According to r²SCAN, tetragonal Cu2Mg2Ba (I4/mmm) (+1.5% [001] uniaxial strain) has an electronic density of states near the Fermi level (within about 0.2 eV) of 0.533 states/eV per atom.

According to r²SCAN, tetragonal Rh3Nb2Mg (P4/mmm) (remark: doubtful: the average over energy may be far from the value at the Fermi level itself, and can even change the other way) has an electronic density of states near the Fermi level (within about 0.2 eV) of 0.839 states/eV per atom.

At the LDA (VWN) level, orthorhombic SnHfO4 (Cmmm) ((001) in-plane biaxial strain of -4.5%, no out-of-plane cell relaxation) shows a calculated VBM–CBM gap of 2.91 eV.

According to SCAN, TaW (Pmm2) (remark: doubtful: the average over energy may be far from the value at the Fermi level itself, and can even change the other way) has an electronic density of states near the Fermi level (within about 0.2 eV) of 0.841 states/eV per atom.

According to rVV10, IBr (Cmcm) (remark: doubtful: it relaxed to a cell whose proportions differ from the given one's by over 8%) has a lowest optical-branch frequency at the BZ center (negative for an imaginary mode) of 31.06 1/cm.

According to r2SCAN+SOC, trigonal V2Ta4C3 (P3m1) has a volume of 12.8 Å3/atom.

According to HSE, monoclinic BAl2N3 (Cc) (+1% biaxial strain parallel to (100)) has a calculated VBM–CBM gap of 4.18 eV.

According to DFT-LDA, baddeleyite titanium(IV) oxide (shear strain of +1.5% between the [100] and [010] directions) has a ΔE vs. the undeformed cell of 1.004 meV per atom and a shearing stress (τ) of 2.312 GPa.

According to HSE, hexagonal Ti3Ta2N5 (P-6m2) (in the Ta2W3N5 lattice) has an electronic density of states near the Fermi level (within about 0.2 eV) of 0.139 states/eV per atom, a spin polarisation near the Fermi level of -74.35 % and a maximum local spin moment of 0.656 μB.

At the optB88-vdW level, tetragonal AuPt2Hf (P4/mmm) shows an electronic density of states near the Fermi level (within about 0.2 eV) of 1.021 states/eV per atom and a mean Fermi velocity ⟨v_F⟩ of 2.334 10⁵ m/s.

At the GGA-PBEsol level, tetragonal MoCa2SeO8 (I-4) shows a bulk modulus of 86 GPa.

According to SCAN, trigonal BAl3SbAs3 (P3m1) has a calculated VBM–CBM gap of 0.00 eV.

According to N12, hexagonal SnAu (P-6m2) (in the AuAl lattice) has an electronic density of states near the Fermi level (within about 0.2 eV) of 0.425 states/eV per atom.

According to r²SCAN, monoclinic CrLi2OCl5 (Cm) has an E_f of -1.54 eV atom⁻¹.

At the r²SCAN level, cubic Co4IrNb (F-43m) shows an electronic density of states near the Fermi level (within about 0.2 eV) of 0.882 states/eV per atom, a spin polarisation near the Fermi level of -58.42 % and a maximum local spin moment of 1.952 μB.

At the GGA-PBEsol level, orthorhombic ZnNiRhCa2 (Imm2) (remark: without LO-TO splitting) shows an ω_max(Γ) of 222 1/cm.

At the DFT-LDA level, orthorhombic Al4AgCuIr2 (C222) shows an E_f of -0.64 eV atom⁻¹.

At the HSE level, Ba3MgTa2O9 (P-3m1) shows a calculated VBM–CBM gap of 4.93 eV.

According to r²SCAN, orthorhombic Al3PtWTi (Amm2) (-2% [010] uniaxial strain) has a volume of 15.0 Å3/atom.

According to r2SCAN+D3(BJ)-ATM, hexagonal Mo2HfWS8 (P-6m2) has an electronic density of states near the Fermi level (within about 0.4 eV) of 0.104 states/eV per atom.

At the HSE level, Ba3CdN2O (P4/mmm) (on the lattice of Ba3CoN2O) (remark: without LO-TO splitting) shows an ω_max(Γ) of 631 1/cm.

According to optB88-vdW, CdSrICl3 (R3m) (remark: without LO-TO splitting) has an ω_max(Γ) of 217 1/cm.

At the HISS+SOC level, Ba2Al4Si3Sn (P-4m2) shows a calculated VBM–CBM gap of 0.00 eV.

At the r2SCAN+D3(BJ)+SOC level, hexagonal IrLu (P63/mmc) (+2.4% [0001] uniaxial strain) shows an electronic density of states near the Fermi level (within about 0.2 eV) of 0.726 states/eV per atom, a mean Fermi velocity ⟨v_F⟩ of 3.856 10⁵ m/s, a ΔE vs. the undeformed cell of 4.454 meV per atom and a uniaxial stress (tension positive) of 2.720 GPa.